{"formula": "Li3PO2F4", "sg": "Ama2", "case": "compare: mixture", "xc": "DFT (PBEsol)", "volume in PBEsol [Å³ per atom]": 12.40, "formation energy in PBEsol [eV per atom]": -2.655}